Computed values

We ran PBEsol (partly with r2SCAN force constants) + T-matrix on Fe on a lattice site in Si (silicon) (q = -1, spin S = 1/2) (remark: not checked against measurements; leaves out scattering by the defect's spin or reorientation; rough, as its electronic state depends on the k-points) and found that its minimum resonant phonon-scattering frequency, sharp or broad, from the phase shifts δ(ω) is 1.6 THz.
When the Na interstitial in alpha-alumina (in the q = +1 charge state) is calculated with HSE06 (partly with r2SCAN force constants) + T-matrix (remark: not checked against measurements; the defect's scattering is probably a little low; a charged defect's resonance can depend on the cell's size), the minimum resonant phonon-scattering frequency, sharp or broad, from the phase shifts δ(ω) is 7.6 THz.